Formula, System, Functional, Remark, Result
bare Ge(001)-2×1 surface, "neutral S atom on Ge's site, 1.28 nm² supercell", RPBE//r2SCAN+rVV10, r2SCAN+rVV10 missed its lab check; may include the trapping of the dopant's carrier, segregation energy from the ninth atomic layer to the top atomic layer (negative if favourable) -2.55 eV; segregation energy from the ninth atomic layer to the second atomic layer (negative if favourable) -1.14 eV; segregation energy from the ninth atomic layer to the third atomic layer (between the dimer rows) (negative if favourable) -0.39 eV; segregation energy from the ninth atomic layer to the third atomic layer (under a dimer row) (negative if favourable) -0.88 eV; segregation energy from the ninth atomic layer to the sixth atomic layer (negative if favourable) -0.11 eV
"bare Si(001)-(2×1) surface, biaxial strain +3.0%", "neutral Bi atom on Si's site, 2.51 nm² supercell", r2SCAN+rVV10, "this method missed its lab check; a bare dimer is flat rather than buckled in some state; a structure isn't fully relaxed; on this stretched face a flat dimer may be lower; the reference has a trapped carrier, so it depends on that one's depth", segregation energy from the ninth atomic layer to the top atomic layer (negative if favourable) -2.01 eV